Simulation summary

amorphous SiO₂ terminated with 2.1 OSiMe3 and 2.1 OH per nm², O atom (in C3H6O2; bonded to C, and to Si of the surface) of reacted EtCOOH (turned into C4H9O2 (with CH3 from the slab, on Si)), surface coverage 0.69 nm⁻² by HSE06 ΔSCF on r2SCAN+rVV10 geometries (remark: its lab check passed, but had no case like this; one small patch, and a learned potential made the glass; the surface is metastable, as it has a lower form; other products may be lower) -> core-level O 1s binding energy (from the vacuum level of the adsorbate-free surface, calibrated to one measured line) 536.53 eV, core-level O 1s binding-energy shift (relative to the substrate's own line) -1.01 eV
hydroxylated α-Al₂O₃(0001) surface with 15.3 bridging OH groups per nm², O atom (in C4FeO4; bonded to C; 3.8 Å above the adsorbate-free surface's top heavy atom; one of 2 alike) of the adsorbed product of the step Fe(CO)5 → Fe(CO)4* + CO, surface coverage 0.73 nm⁻² by HSE06 ΔSCF on r2SCAN+rVV10 geometries (remark: its lab check passed, but had no case like this; the product may have lower forms; less sure, as electrons probably drifted into a level that the hole pulls down) -> core-level O 1s binding energy (from the vacuum level of the adsorbate-free surface, calibrated to one measured line) 537.42 eV, core-level O 1s binding-energy shift (relative to the substrate's own line) 3.26 eV
hydroxylated anatase TiO2(001), with 4.7 terminal OH per nm², surface O atom (bonded to Ti, and to Ga of the adsorbate; accepting an H bond from O; 0.1 Å below the adsorbate-free surface's top heavy atom) beside the adsorbed product of the step O-H* + GaMe3 → O-GaMe2* + CH4, coverage 0.78 per nm² by r2SCAN ΔSCF on r2SCAN+rVV10 geometries (remark: its lab check passed, but had no case like this; the real surface's full reconstruction is left out; the product may have lower forms) -> core-level O 1s binding energy (from the vacuum level of the adsorbate-free surface, calibrated to one measured line) 535.50 eV, core-level O 1s binding-energy shift (relative to the substrate's own line) -0.15 eV, initial-state part of the O 1s shift (relative to the substrate's own line) -0.51 eV, final-state (screening) part of the O 1s shift (relative to the substrate's own line) 0.36 eV
hydroxylated monoclinic (1̄11) HfO₂ with surface densities of 2.3 × 10¹⁴ cm⁻² terminal OH, 2.3 × 10¹⁴ cm⁻² bridging OH and 2.3 × 10¹⁴ cm⁻² H₂O, O atom (bonded to 2 H, and to Hf of the surface; donating an H bond to O) of intact adsorbed H2O, surface coverage 0.76 nm⁻² by r2SCAN ΔSCF on r2SCAN+rVV10 geometries (remark: its lab check passed, but had no case like this) -> core-level O 1s binding energy (from the vacuum level of the adsorbate-free surface, calibrated to one measured line) 538.13 eV, core-level O 1s binding-energy shift (relative to the substrate's own line) 3.39 eV, initial-state part of the O 1s shift (relative to the substrate's own line) 1.61 eV, final-state (screening) part of the O 1s shift (relative to the substrate's own line) 1.78 eV
hydroxyl-covered monoclinic ZrO₂(1̄11) with a bridging OH density of 4.5 × 10¹⁴ cm⁻², surface O atom (bonded to H and Zr, and to Zr of the adsorbate; 0.3 Å above the adsorbate-free surface's top heavy atom) beside intact adsorbed Zr(NEtMe)4, surface coverage 0.75 nm⁻² by HSE06 ΔSCF on r2SCAN+rVV10 geometries (remark: its lab check passed, but had no case like this; a bond of the surface opens) -> core-level O 1s binding energy (from the vacuum level of the adsorbate-free surface, calibrated to one measured line) 536.30 eV, core-level O 1s binding-energy shift (relative to the substrate's own line) 1.66 eV